Relaxed structures from a DFT study of these cases:
- an O vacancy with added NH near the interface of SiO2 on the polar faces of 4H-SiC
- an O vacancy near the interface of SiO2 on the polar faces of 4H-SiC

They can include metastable forms and reference structures, such as a clean host or a free molecule. Learned potentials proposed many of the starting structures, and made any amorphous part.

A periodic cell (C91H9NO62Si120, charge +2), relaxed in r2SCAN:
283
Lattice="11.0972 0 0 -0.4268 11.089 0 -0.8096 0.6209 25.9901" pbc="T T T"
C 4.055 4.633 0.498
C 4.924 1.633 0.634
C 3.166 7.625 0.615
C 10.847 0.105 0.746
C 7.953 1.035 0.721
C 1.881 2.386 0.748
C 0.998 5.308 0.686
C 6.154 6.858 0.684
C 8.273 9.022 0.686
C 2.311 10.56 0.741
C 10.002 3.045 0.763
C 7.023 3.883 0.762
C 9.183 6.053 0.787
C 0.185 8.275 0.788
C 5.297 9.813 0.767
Si 3.623 2.895 1.228
Si 2.769 5.861 1.189
Si 6.584 2.17 1.337
Si 5.734 5.128 1.285
Si 7.844 7.324 1.337
Si 4.875 8.085 1.32
Si 1.893 8.82 1.333
Si 7.025 10.317 1.256
Si 4.026 11.042 1.348
Si 1.45 0.657 1.369
Si 0.583 3.56 1.375
Si 8.724 4.309 1.376
Si -0.243 6.585 1.434
Si 9.973 9.495 1.365
Si 9.623 1.356 1.482
C 2.753 5.843 3.127
C 1.465 0.667 3.249
C 6.59 2.146 3.224
C 3.616 2.896 3.154
C 0.614 3.612 3.246
C 8.731 4.352 3.248
C 5.726 5.108 3.185
C 7.875 7.312 3.219
C 4.876 8.068 3.205
C 1.902 8.804 3.221
C 9.998 9.517 3.246
C 7.032 10.307 3.178
C 4.031 11.033 3.229
C 9.598 1.384 3.317
C -0.224 6.564 3.275
Si 3.181 1.176 3.849
Si 5.305 3.384 3.836
Si 2.339 4.124 3.815
Si 7.432 5.591 3.847
Si 4.449 6.34 3.822
Si 1.496 7.074 3.847
Si 6.587 8.57 3.828
Si 6.165 0.425 3.853
Si 0.202 1.89 3.912
Si 8.291 2.628 3.882
Si 10.434 4.84 3.889
Si 9.574 7.805 3.882
Si 3.604 9.306 3.857
Si 0.615 10.025 3.874
Si 8.72 10.748 3.89
C 6.168 0.413 5.746
C 5.31 3.377 5.737
C 2.34 4.122 5.726
C 7.44 5.592 5.738
C 4.453 6.34 5.724
C 1.491 7.071 5.74
C 6.589 8.562 5.727
C 3.182 1.17 5.751
C 0.198 1.897 5.785
C 8.294 2.629 5.762
C 10.44 4.847 5.764
C 9.583 7.804 5.762
C 3.606 9.3 5.752
C 0.62 10.028 5.767
C 8.723 10.752 5.771
Si 1.483 0.666 6.4
Si 9.577 1.393 6.385
Si 6.584 2.133 6.376
Si 3.612 2.888 6.384
Si 0.639 3.626 6.381
Si 8.726 4.357 6.372
Si 5.729 5.107 6.36
Si 2.762 5.84 6.38
Si -0.217 6.575 6.371
Si 7.864 7.323 6.361
Si 4.884 8.063 6.369
Si 1.907 8.795 6.388
Si 10.011 9.529 6.397
Si 7.015 10.274 6.393
Si 4.036 11.022 6.388
C 8.728 4.357 8.248
C 5.724 5.112 8.242
C -0.214 6.582 8.246
C 7.86 7.333 8.236
C 1.476 0.672 8.288
C 9.574 1.391 8.258
C 6.579 2.126 8.258
C 3.611 2.886 8.283
C 0.642 3.629 8.259
C 2.757 5.842 8.277
C 4.885 8.064 8.263
C 1.905 8.797 8.277
C 10.009 9.536 8.28
C 7.012 10.28 8.284
C 4.032 11.021 8.284
Si 6.991 3.856 8.843
Si 9.163 6.113 8.833
Si 7.874 0.916 8.922
Si 4.882 1.65 8.945
Si 1.91 2.4 8.931
Si 10.039 3.106 8.859
Si 4.033 4.607 8.923
Si 1.053 5.346 8.918
Si 6.164 6.83 8.894
Si 3.189 7.564 8.922
Si 0.198 8.3 8.908
Si 8.296 9.045 8.909
Si 5.308 9.782 8.927
Si 2.332 10.521 8.92
Si -0.664 11.265 8.914
C 10.05 3.095 10.72
C 6.98 3.849 10.693
C 9.159 6.122 10.68
C 7.875 0.924 10.83
C 1.904 2.412 10.834
C 4.035 4.611 10.827
C 1.049 5.345 10.825
C 6.163 6.831 10.789
C 3.19 7.57 10.826
C 0.19 8.297 10.796
C 8.293 9.046 10.801
C 5.306 9.785 10.828
C 2.324 10.526 10.805
C -0.671 11.277 10.803
C 4.877 1.652 10.871
Si 8.722 4.362 11.117
Si 1.467 0.68 11.425
Si 5.765 5.098 11.405
Si -0.264 6.565 11.415
Si 7.875 7.304 11.405
Si 1.891 8.804 11.435
Si 10.007 9.547 11.413
Si 9.581 1.429 11.473
Si 6.6 2.167 11.468
Si 3.596 2.906 11.516
Si 0.599 3.627 11.476
Si 2.759 5.849 11.472
Si 4.896 8.065 11.48
Si 7.014 10.283 11.456
Si 4.016 11.002 11.493
C 8.743 4.333 12.84
C 1.476 0.678 13.276
C 5.817 5.079 13.28
C -0.287 6.534 13.313
C 7.9 7.269 13.297
C 1.876 8.797 13.304
C 10.015 9.559 13.278
C 7.019 10.279 13.339
C 9.583 1.452 13.443
C 6.618 2.176 13.395
C 0.565 3.627 13.421
C 2.783 5.86 13.373
C 4.919 8.055 13.416
C 4.017 10.979 13.408
C 3.582 2.922 13.472
Si 7.633 5.44 13.822
Si 8.351 2.881 13.907
Si 10.192 4.796 13.877
Si 4.553 6.301 13.946
Si 1.417 7.076 13.92
Si 9.592 7.818 13.873
Si 0.614 10.049 13.908
Si 6.164 0.428 13.985
Si 3.161 1.15 13.981
Si 0.224 1.876 14.016
Si 5.345 3.415 13.985
Si 6.659 8.529 13.987
Si 8.725 10.779 13.953
Si 2.243 4.199 14.067
Si 3.552 9.218 14.054
C 8.713 4.412 15.167
H 1.254 7.151 15.365
O 9.534 7.953 15.499
O 0.669 10.219 15.549
O 6.049 0.428 15.595
O 2.958 1.03 15.608
O 5.512 3.628 15.611
O 4.795 6.163 15.569
O 6.987 8.568 15.613
O 8.731 10.525 15.58
O 0.432 1.666 15.67
O 1.984 4.484 15.676
O 3.321 8.938 15.663
Si 1.533 0.551 16.245
Si 8.483 9.015 16.159
H 8.69 4.454 16.253
Si 5.184 4.914 16.546
H 10.414 1.765 17.135
Si 2.393 5.133 17.119
O 2.436 6.749 17.106
Si 3.076 8.244 17.132
Si 6.224 0.743 17.161
O 7.455 1.779 17.306
O 3.874 4.565 17.422
O 6.275 5.283 17.671
O 8.753 8.971 17.723
O 1.654 0.425 17.842
O 4.89 1.454 17.758
O 4.543 8.174 17.791
O 6.084 10.399 17.874
O 10.014 1.524 17.981
O 2.088 9.111 18.075
O 1.495 4.575 18.344
Si 8.599 2.157 18.386
O 8.724 3.78 18.504
Si 5.577 9.061 18.646
O 8.953 6.488 18.695
Si 8.388 7.988 18.952
Si 1.475 10.329 18.951
O 6.776 8.06 19.057
Si 4.564 2.212 19.159
O 2.999 2.593 19.287
Si 5.888 5.039 19.271
O 5.493 3.483 19.426
Si 8.706 5.081 19.474
O 0.053 10.024 19.643
Si 1.889 3.689 19.658
H 4.837 5.934 19.746
O 8.134 1.47 19.779
O 4.843 9.547 19.987
O 7.239 5.23 20.144
O 0.539 2.987 20.217
O 2.496 10.668 20.184
O 4.971 1.157 20.307
O 9.044 8.587 20.29
O 9.813 4.873 20.629
Si 4.051 10.759 20.676
Si 10.079 9.71 20.807
O 2.447 4.646 20.884
Si 8.654 1.179 21.273
Si -0.522 3.604 21.286
O 9.241 11 21.306
O 9.511 2.487 21.731
O 1.067 6.716 21.742
Si 1.647 5.254 22.15
O -0.233 9.054 22.073
O 7.346 0.937 22.221
O 4.51 10.658 22.231
O 0.394 4.245 22.498
Si 0.188 7.658 22.722
Si 5.615 11.519 23.058
O 9.958 6.793 23.157
O 2.473 5.502 23.545
O 5.217 1.566 23.835
O 1.124 7.906 24.041
O 8.765 4.456 24.078
O 4.098 3.701 24.21
O 9.755 2.036 24.309
O 5.072 5.989 24.293
O 3.926 8.177 24.256
O 6.68 8.235 24.272
O 2.376 10.113 24.32
O 8.705 10.37 24.322
O 6.15 10.647 24.304
O -0.008 11.239 24.317
O 2.61 1.589 24.358
Si 9.537 5.867 24.401
Si 3.679 5.175 24.596
Si 4.068 2.203 24.734
H 0.777 5.617 24.72
Si 2.432 8.561 24.746
Si 5.314 7.513 24.8
Si 7.31 9.669 24.817
Si 1.491 11.32 24.882
Si 9.625 11.624 24.864
Si 8.772 3.114 25.023
O 7.43 2.131 25.319
N -0.061 5.666 25.288
O 8.565 6.77 25.343
H 0.99 3.005 25.643
H 6.244 4.491 25.657
H -0.645 8.846 25.683
H 4.458 10.444 25.664

A periodic cell (C91H9NO62Si120, charge +2), relaxed in r2SCAN:
283
Lattice="11.0972 0 0 -0.4268 11.089 0 -0.8096 0.6209 25.9901" pbc="T T T"
C 4.069 4.632 0.51
C 4.928 1.633 0.634
C 1.004 5.55 0.622
C 3.158 7.632 0.634
C 10.837 0.135 0.747
C 7.935 1.024 0.731
C 1.91 2.366 0.722
C 6.152 6.867 0.696
C 8.264 9.036 0.697
C 2.316 10.567 0.741
C 9.961 3.034 0.756
C 7.03 3.891 0.766
C 9.166 6.077 0.83
C 0.171 8.354 0.79
C 5.287 9.816 0.776
Si 3.642 2.896 1.242
Si 2.825 5.859 1.226
Si 6.587 2.177 1.347
Si 0.562 3.451 1.279
Si 5.75 5.137 1.307
Si 4.879 8.092 1.347
Si 7.014 10.315 1.282
Si 1.455 0.645 1.381
Si 8.716 4.329 1.406
Si -0.277 6.689 1.45
Si 7.835 7.339 1.369
Si 1.891 8.839 1.352
Si 9.957 9.535 1.382
Si 4.029 11.047 1.363
Si 9.599 1.348 1.497
C 3.618 2.912 3.15
C 2.763 5.869 3.134
C 1.463 0.688 3.244
C 6.588 2.163 3.226
C 0.619 3.676 3.151
C 5.728 5.125 3.194
C 7.868 7.338 3.239
C 4.876 8.087 3.219
C 1.9 8.828 3.227
C 7.026 10.325 3.191
C 4.028 11.05 3.233
C 9.59 1.405 3.317
C 8.727 4.37 3.258
C -0.228 6.61 3.282
C 9.99 9.546 3.253
Si 5.309 3.401 3.848
Si 2.348 4.149 3.804
Si 4.459 6.361 3.844
Si 6.164 0.443 3.867
Si 3.183 1.192 3.859
Si 0.2 1.914 3.887
Si 8.287 2.648 3.896
Si 10.431 4.879 3.872
Si 7.433 5.613 3.866
Si 1.496 7.1 3.859
Si 9.569 7.835 3.902
Si 6.585 8.589 3.852
Si 3.604 9.324 3.873
Si 0.609 10.045 3.887
Si 8.715 10.767 3.908
C 3.181 1.189 5.75
C 5.308 3.396 5.738
C 2.334 4.141 5.709
C 10.443 4.867 5.745
C 7.439 5.612 5.745
C 4.454 6.359 5.732
C 1.49 7.092 5.742
C 6.586 8.582 5.74
C 6.165 0.433 5.75
C 0.199 1.931 5.759
C 8.29 2.649 5.764
C 9.58 7.827 5.771
C 3.604 9.32 5.758
C 0.616 10.05 5.769
C 8.72 10.774 5.777
Si 1.478 0.691 6.398
Si 9.574 1.417 6.384
Si 6.58 2.153 6.385
Si 3.607 2.909 6.386
Si 0.637 3.652 6.378
Si 8.726 4.377 6.375
Si 5.728 5.125 6.372
Si 2.759 5.86 6.384
Si -0.219 6.596 6.375
Si 7.86 7.344 6.375
Si 4.881 8.084 6.384
Si 1.904 8.818 6.397
Si 10.006 9.552 6.409
Si 7.01 10.296 6.406
Si 4.033 11.042 6.397
C 8.731 4.374 8.244
C 5.725 5.127 8.246
C -0.216 6.597 8.244
C 7.859 7.348 8.242
C 1.473 0.691 8.282
C 9.578 1.41 8.251
C 6.579 2.144 8.259
C 3.609 2.903 8.279
C 0.641 3.646 8.25
C 2.756 5.856 8.275
C 4.883 8.08 8.27
C 1.903 8.813 8.278
C 10.008 9.553 8.284
C 7.011 10.297 8.289
C 4.03 11.038 8.286
Si 6.991 3.874 8.845
Si 9.159 6.13 8.836
Si 7.873 0.935 8.921
Si 4.879 1.669 8.944
Si 1.906 2.419 8.928
Si 10.038 3.124 8.855
Si 4.031 4.624 8.924
Si 1.05 5.362 8.916
Si 6.161 6.847 8.9
Si 3.185 7.581 8.923
Si 0.194 8.317 8.909
Si 8.293 9.062 8.914
Si 5.305 9.801 8.931
Si 2.326 10.541 8.919
Si -0.667 11.284 8.914
C 10.049 3.11 10.714
C 6.983 3.863 10.693
C 9.159 6.132 10.681
C 7.877 0.937 10.828
C 1.904 2.423 10.831
C 4.035 4.623 10.828
C 1.049 5.356 10.823
C 6.163 6.843 10.793
C 3.189 7.581 10.825
C 0.19 8.309 10.795
C 8.293 9.058 10.803
C 5.306 9.798 10.831
C 2.322 10.539 10.804
C -0.671 11.289 10.803
C 4.877 1.665 10.868
Si 8.73 4.368 11.116
Si 1.468 0.689 11.42
Si 5.769 5.105 11.402
Si -0.26 6.574 11.408
Si 7.879 7.312 11.402
Si 1.893 8.812 11.427
Si 10.01 9.556 11.407
Si 7.018 10.292 11.449
Si 9.585 1.44 11.462
Si 6.604 2.177 11.459
Si 3.598 2.913 11.506
Si 0.601 3.635 11.465
Si 2.762 5.857 11.464
Si 4.898 8.073 11.475
Si 4.017 11.012 11.485
C 8.736 4.349 12.839
C 1.473 0.688 13.278
C 5.812 5.089 13.284
C -0.287 6.544 13.309
C 7.898 7.282 13.298
C 1.876 8.806 13.301
C 10.013 9.57 13.277
C 7.019 10.289 13.337
C 9.581 1.464 13.44
C 6.617 2.185 13.392
C 0.563 3.635 13.42
C 2.781 5.868 13.371
C 4.917 8.064 13.419
C 4.014 10.99 13.406
C 3.581 2.928 13.468
Si 7.634 5.449 13.814
Si 8.353 2.889 13.895
Si 10.193 4.804 13.866
Si 4.551 6.307 13.938
Si 1.418 7.083 13.907
Si 9.594 7.826 13.861
Si 0.615 10.053 13.897
Si 8.727 10.79 13.942
Si 6.165 0.434 13.965
Si 3.16 1.156 13.975
Si 0.222 1.883 14.007
Si 5.344 3.419 13.972
Si 2.247 4.201 14.045
Si 6.66 8.537 13.978
Si 3.553 9.226 14.04
C 8.716 4.416 15.164
H 1.257 7.157 15.355
O 9.54 7.96 15.494
O 0.671 10.214 15.547
O 6.046 0.421 15.583
O 2.955 1.036 15.611
O 5.502 3.621 15.611
O 4.784 6.164 15.574
O 6.988 8.577 15.614
O 8.732 10.537 15.579
O 0.421 1.662 15.674
O 2.004 4.474 15.67
O 3.325 8.95 15.661
Si 8.489 9.023 16.139
Si 1.529 0.547 16.232
H 8.697 4.458 16.25
Si 5.186 4.912 16.533
Si 6.221 0.729 17.137
H 10.399 1.693 17.091
Si 2.408 5.138 17.091
O 2.433 6.749 17.111
Si 3.077 8.244 17.111
O 7.444 1.778 17.3
O 3.884 4.576 17.441
O 6.282 5.264 17.671
O 8.762 8.969 17.713
O 4.894 1.44 17.759
O 4.537 8.167 17.792
O 1.207 11.498 17.842
O 6.088 10.396 17.872
O 10.019 1.5 17.964
O 2.088 9.095 18.077
O 1.501 4.575 18.328
Si 8.6 2.113 18.366
O 8.749 3.732 18.559
Si 5.581 9.052 18.629
O 8.958 6.465 18.674
Si 8.39 7.974 18.92
Si 1.476 10.314 18.941
O 6.782 8.046 19.041
Si 4.583 2.193 19.155
O 3.009 2.57 19.288
Si 5.883 5.029 19.26
O 5.491 3.474 19.445
Si 8.692 5.074 19.456
Si 1.902 3.669 19.603
O 0.079 9.988 19.691
O 8.141 1.4 19.756
H 4.841 5.928 19.75
O 4.864 9.537 19.985
O 7.239 5.221 20.143
O 0.546 2.96 20.174
O 2.505 10.664 20.17
O 4.982 1.146 20.313
O 9.057 8.53 20.277
O 9.819 4.869 20.637
Si 4.057 10.742 20.664
Si 10.083 9.643 20.819
O 2.419 4.601 20.88
Si -0.597 3.518 21.144
Si 8.628 1.088 21.249
O 9.232 10.932 21.319
O 9.507 2.416 21.694
O 1.003 6.644 21.754
Si 1.734 5.279 22.147
O -0.278 8.966 22.115
O 7.332 0.898 22.209
O 4.492 10.636 22.229
O 0.391 4.134 22.487
Si 0.191 7.605 22.797
Si 5.592 11.498 23.056
H 0.43 3.568 23.277
O 10.047 6.687 23.325
O 2.499 5.458 23.533
O 5.202 1.566 23.809
O 8.777 4.422 24.091
O 1.167 7.849 24.065
O 4.104 3.699 24.222
O 2.605 1.591 24.349
O 9.783 2.059 24.302
O 5.071 5.998 24.299
O 3.93 8.182 24.271
O 6.673 8.254 24.27
O 2.348 10.1 24.315
O 8.687 10.397 24.326
O 6.131 10.653 24.313
O -0.012 11.26 24.316
Si 3.697 5.171 24.632
Si 9.498 5.815 24.55
Si 4.072 2.197 24.742
Si 5.322 7.522 24.819
Si 2.444 8.559 24.776
Si 7.296 9.683 24.835
Si 1.489 11.319 24.892
Si 9.621 11.631 24.878
Si 8.736 3.078 25.032
O 7.424 2.083 25.309
O 8.481 6.765 25.365
H 1.063 2.933 25.621
N -0.149 5.453 25.551
H 6.253 4.51 25.662
H -0.661 8.915 25.686
H 4.456 10.447 25.673

A periodic cell (C91H9NO62Si120, charge +3, net moment 1 μB), relaxed in r2SCAN:
283
Lattice="11.0972 0 0 -0.4268 11.089 0 -0.8096 0.6209 25.9901" pbc="T T T"
C 4.054 4.639 0.507
C 4.921 1.638 0.636
C 0.972 5.317 0.637
C 3.161 7.633 0.617
C 10.844 0.123 0.746
C 7.952 1.038 0.722
C 6.158 6.866 0.687
C 8.274 9.033 0.688
C 2.311 10.568 0.742
C 1.885 2.391 0.756
C 9.996 3.055 0.767
C 7.025 3.891 0.762
C 9.181 6.058 0.796
C 0.184 8.299 0.787
C 5.294 9.82 0.771
Si 3.628 2.898 1.244
Si 2.806 5.882 1.203
Si 6.587 2.175 1.338
Si 5.744 5.138 1.3
Si 4.88 8.095 1.331
Si 1.895 8.835 1.343
Si 7.023 10.323 1.267
Si 1.453 0.659 1.378
Si 0.578 3.536 1.383
Si 8.722 4.313 1.395
Si 7.842 7.343 1.356
Si 9.971 9.516 1.373
Si 4.028 11.047 1.358
Si 9.617 1.36 1.491
Si -0.262 6.642 1.458
C 2.747 5.853 3.12
C 6.59 2.156 3.223
C 3.616 2.905 3.158
C 0.613 3.63 3.241
C 5.726 5.118 3.19
C 7.873 7.326 3.228
C 4.874 8.078 3.209
C 1.9 8.816 3.224
C 9.996 9.532 3.249
C 7.03 10.318 3.183
C 4.029 11.043 3.233
C 1.463 0.678 3.251
C 9.596 1.397 3.32
C 8.729 4.363 3.256
C -0.226 6.582 3.282
Si 5.308 3.391 3.842
Si 2.341 4.132 3.821
Si 4.453 6.351 3.828
Si 6.586 8.582 3.838
Si 6.166 0.435 3.858
Si 3.182 1.184 3.857
Si 0.202 1.899 3.915
Si 8.29 2.637 3.889
Si 10.432 4.853 3.892
Si 7.433 5.602 3.857
Si 1.496 7.089 3.855
Si 9.571 7.824 3.893
Si 3.604 9.317 3.865
Si 0.614 10.037 3.881
Si 8.719 10.76 3.897
C 6.167 0.423 5.748
C 5.31 3.387 5.739
C 2.338 4.133 5.727
C 7.439 5.603 5.743
C 4.45 6.349 5.725
C 1.49 7.081 5.742
C 6.587 8.572 5.732
C 3.181 1.179 5.755
C 0.198 1.909 5.786
C 8.293 2.639 5.766
C 10.439 4.858 5.764
C 9.582 7.816 5.768
C 3.604 9.31 5.755
C 0.618 10.038 5.77
C 8.721 10.763 5.775
Si 1.48 0.677 6.403
Si 9.575 1.405 6.387
Si 6.582 2.143 6.379
Si 3.61 2.898 6.387
Si 0.636 3.638 6.383
Si 8.723 4.367 6.374
Si 5.727 5.116 6.363
Si 2.76 5.851 6.383
Si -0.219 6.586 6.374
Si 7.861 7.334 6.366
Si 4.882 8.074 6.373
Si 1.906 8.807 6.391
Si 10.009 9.542 6.402
Si 7.012 10.285 6.397
Si 4.035 11.033 6.391
C 5.724 5.12 8.244
C -0.214 6.59 8.248
C 7.86 7.341 8.239
C 1.476 0.68 8.291
C 9.575 1.401 8.26
C 6.578 2.134 8.26
C 3.61 2.894 8.285
C 0.641 3.638 8.261
C 8.728 4.366 8.25
C 2.757 5.85 8.279
C 4.884 8.072 8.266
C 1.905 8.805 8.279
C 10.009 9.545 8.284
C 7.012 10.288 8.287
C 4.032 11.029 8.286
Si 6.99 3.864 8.844
Si 9.162 6.122 8.834
Si 7.873 0.924 8.923
Si 4.881 1.658 8.945
Si 1.909 2.408 8.932
Si 10.037 3.115 8.86
Si 4.033 4.615 8.924
Si 1.053 5.354 8.919
Si 6.163 6.838 8.896
Si 3.189 7.573 8.923
Si 0.198 8.309 8.909
Si 8.296 9.053 8.91
Si 5.308 9.79 8.928
Si 2.331 10.53 8.921
Si -0.664 11.274 8.916
C 10.051 3.102 10.725
C 6.98 3.856 10.694
C 9.159 6.129 10.682
C 7.876 0.931 10.832
C 1.905 2.419 10.836
C 4.035 4.618 10.83
C 1.05 5.352 10.827
C 6.163 6.838 10.791
C 3.19 7.576 10.828
C 0.191 8.304 10.797
C 8.293 9.053 10.803
C 5.307 9.792 10.83
C 2.323 10.532 10.808
C -0.671 11.284 10.806
C 4.877 1.659 10.872
Si 8.719 4.372 11.117
Si 1.466 0.687 11.427
Si 5.764 5.105 11.407
Si -0.264 6.573 11.416
Si 7.875 7.312 11.406
Si 1.89 8.811 11.436
Si 10.007 9.554 11.415
Si 9.58 1.436 11.475
Si 6.6 2.174 11.468
Si 3.597 2.913 11.516
Si 0.6 3.634 11.478
Si 2.76 5.856 11.473
Si 4.896 8.071 11.481
Si 7.015 10.289 11.456
Si 4.015 11.008 11.492
C 8.747 4.335 12.841
C 1.476 0.683 13.281
C 5.819 5.083 13.285
C -0.285 6.539 13.315
C 7.903 7.273 13.299
C 1.877 8.801 13.307
C 10.016 9.564 13.281
C 7.021 10.283 13.34
C 9.584 1.457 13.445
C 6.619 2.179 13.399
C 0.567 3.631 13.425
C 2.785 5.864 13.376
C 4.921 8.059 13.419
C 4.017 10.984 13.408
C 3.584 2.926 13.472
Si 7.634 5.446 13.823
Si 8.351 2.884 13.908
Si 10.194 4.802 13.877
Si 4.554 6.305 13.948
Si 1.418 7.081 13.92
Si 9.595 7.823 13.874
Si 0.616 10.053 13.909
Si 6.164 0.43 13.98
Si 3.163 1.155 13.981
Si 0.224 1.881 14.019
Si 5.346 3.418 13.986
Si 6.66 8.534 13.988
Si 8.726 10.785 13.954
Si 2.247 4.202 14.062
Si 3.554 9.223 14.052
C 8.713 4.417 15.167
H 1.255 7.153 15.367
O 9.537 7.957 15.502
O 6.043 0.416 15.592
O 2.961 1.038 15.611
O 5.508 3.627 15.617
O 4.793 6.164 15.576
O 6.989 8.572 15.617
O 0.674 10.22 15.553
O 8.732 10.533 15.584
O 0.428 1.667 15.677
O 1.996 4.481 15.677
O 3.327 8.945 15.665
Si 1.536 0.554 16.241
Si 8.486 9.021 16.154
H 8.69 4.462 16.252
Si 5.187 4.915 16.547
Si 6.224 0.733 17.15
H 10.407 1.711 17.124
Si 2.403 5.142 17.106
O 2.434 6.754 17.113
Si 3.08 8.249 17.126
O 7.452 1.779 17.288
O 3.879 4.576 17.439
O 6.28 5.272 17.681
O 8.756 8.974 17.723
O 1.653 0.431 17.843
O 4.898 1.452 17.761
O 4.543 8.171 17.797
O 6.088 10.4 17.881
O 10.015 1.506 17.986
O 2.09 9.111 18.075
O 1.497 4.579 18.338
Si 8.593 2.128 18.37
O 8.745 3.749 18.541
Si 5.579 9.058 18.646
O 8.955 6.476 18.676
Si 8.389 7.982 18.937
Si 1.477 10.33 18.942
O 6.78 8.055 19.06
Si 4.582 2.2 19.162
O 3.011 2.582 19.291
Si 5.887 5.035 19.275
O 5.494 3.479 19.447
Si 8.695 5.083 19.455
Si 1.9 3.674 19.617
O 0.055 10.023 19.643
O 8.113 1.432 19.758
H 4.843 5.932 19.762
O 4.849 9.542 19.993
O 7.246 5.224 20.15
O 0.549 2.958 20.188
O 2.493 10.668 20.18
O 4.975 1.148 20.315
O 9.066 8.543 20.285
O 9.828 4.875 20.626
Si 4.046 10.749 20.675
Si 10.083 9.682 20.794
O 2.415 4.613 20.888
Si -0.599 3.525 21.148
Si 8.611 1.11 21.248
O 9.218 10.957 21.296
O 9.494 2.433 21.697
O 0.987 6.656 21.746
Si 1.724 5.299 22.148
O -0.222 9.04 22.069
O 7.321 0.91 22.212
O 4.481 10.649 22.238
O 0.378 4.152 22.497
Si 0.17 7.656 22.749
Si 5.585 11.508 23.063
H 0.477 3.529 23.238
O 9.931 6.81 23.178
O 2.488 5.479 23.537
O 5.203 1.573 23.83
O 1.137 7.879 24.036
O 8.809 4.45 24.061
O 4.084 3.704 24.217
O 9.819 2.083 24.309
O 5.07 5.996 24.297
O 3.921 8.175 24.258
O 6.679 8.25 24.269
O 2.357 10.109 24.316
O 8.685 10.413 24.317
O 6.127 10.651 24.312
O -0.013 11.249 24.313
O 2.593 1.6 24.353
Si 9.493 5.891 24.412
Si 3.69 5.178 24.626
Si 4.061 2.204 24.744
Si 5.318 7.524 24.806
Si 2.431 8.561 24.754
Si 7.301 9.688 24.823
Si 1.486 11.321 24.89
Si 9.626 11.643 24.874
Si 8.781 3.117 25.037
O 7.463 2.111 25.306
N -0.141 5.704 25.356
O 8.501 6.759 25.357
H 1.002 3.004 25.652
H 6.251 4.505 25.657
H -0.655 8.869 25.682
H 4.455 10.452 25.669
